compound; symmetry; system; method; remark; result; experiment
In3AlAs2Sb2; P3m1, trigonal; -; DFT (r2SCAN); without LO-TO splitting; maximum zone-center phonon frequency (no LO-TO splitting) 339 cm^-1; -
In3Al2N4Sb; Imm2; -; hybrid DFT (HSE06); -; computed E_g 0.00 eV; -
BeCdSeTe; Cc; -; DFT (r2SCAN); -; computed E_g 2.09 eV; -
Pb2AlTaO6 (lead aluminum tantalum oxide); Fm-3m, cubic; at 4.5 gigapascals; hybrid DFT (HSE06); -; computed smallest valence-to-conduction band gap at the same k-point 3.758 eV; -
Be-Ir-Al compound Be4IrAl; F-43m, cubic; -; DFT (PBEsol); -; B_0 190 GPa; -
PtPbBiO6 (platinum lead bismuth oxide); P312, trigonal; -; SevenNet-0 (machine-learned potential); -; lowest zone-center optical phonon frequency (negative if imaginary) 59.02 cm^-1; -
Cs3HF2; P-3m1, trigonal; -; DFT (PBEsol); -; average volume per atom 27.6 Å³/atom; -
ZrTi2O (zirconium titanium oxide); Cmmm, orthorhombic; -; DFT (PBEsol); -; average volume per atom 14.4 Å³/atom; -
PdAu2InSb2; P-4m2; -; r2SCAN-L; -; heat of formation -0.01 eV per atom; -
BaSrMgB2S6; Cm, monoclinic; +1% (100) biaxial strain; DFT (PBEsol); -; computed smallest valence-to-conduction band gap at the same k-point 1.645 eV; -
PbGeSi6; Cm, monoclinic; -; hybrid DFT (HSE06); -; average volume per atom 22.4 Å³/atom; -
AgCuAl2Te4 (silver copper aluminum telluride); I-42m, tetragonal; -; DFT (r2SCAN); -; m_h* (harmonic average over directions) 0.289 m₀; -
NaLiAl2Te4 (sodium lithium aluminum telluride); I-4, tetragonal; -; DFT (r2SCAN); -; average volume per atom 32.4 Å³/atom; -
NaLiIn2Te4 (sodium lithium indium telluride); I-4, tetragonal; -; DFT (PBEsol); -; "lowest zone-center optical phonon frequency (negative if imaginary) 30.37 cm^-1; average ε_∞ 6.803; polarization-averaged long-wavelength refractive index 2.608"; -
4H-SnS2; -; -; rev-vdW-DF2; -; heat of formation -0.51 eV per atom; SnS2 (P-3m1): formation enthalpy = -167.4 kJ/mol, or -0.5783 eV/atom (298 K)
Mn-Pt-Ni compound Mn4Pt3Ni; P4/mmm, tetragonal; -; MACE-MPA-0 (machine-learned potential); -; average volume per atom 14.4 Å³/atom; -
NbV3C4 (niobium vanadium carbide); Pm-3m, cubic; -; PET-OMAD-S (machine-learned potential); -; "polycrystalline longitudinal sound velocity 9.020 km/s; shear sound speed (polycrystalline) 5.152 km/s; elastic-constant Debye temperature T_D 807.7 K"; -
Mg3S2Se; Immm, orthorhombic; -; r2SCAN-L; -; computed E_g 2.76 eV; -
CaBi; P63/mmc; -; DFT (r2SCAN); -; "cell parameter a 4.896 Å; length of lattice vector c 6.707 Å; ρ_calc 5.942 g cm⁻³; mean nearest-neighbour distance 3.286 Å; minimum first-shell coordination distance d_min of Ca 3.286 Å; longest center-to-vertex distance in the Ca coordination polyhedron 3.286 Å"; -
In2Ga2N3As; Pmm2, orthorhombic; +3.6% biaxial (010) strain at constant perpendicular cell length; PET-OMAD-S (machine-learned potential); -; "strain energy 30.89 meV per atom; ⟨σ_∥⟩ (tension positive) 7.947 GPa"; -
Cd4HgS4Te; Imm2, orthorhombic; +2% biaxial (001) strain at constant perpendicular cell length; DFT (r2SCAN); without LO-TO splitting; maximum zone-center phonon frequency (no LO-TO splitting) 257 cm^-1; -
CuAlTe2 (copper aluminum telluride); Pm, monoclinic; at 1.5 gigapascals; r2SCAN+D3(BJ); -; relative change in volume ΔV/V_0 -5.460 %; -
HfZr2Ru3; P4/mmm; -4.5% uniaxial strain along [001], other dimensions held; DFT (LDA); -; computed E_g 0.00 eV; -
V3C; Cmcm; -; HSE12s; -; density of states N(E) averaged over approximately E_F ± 0.2 eV 0.353 states/eV per atom; -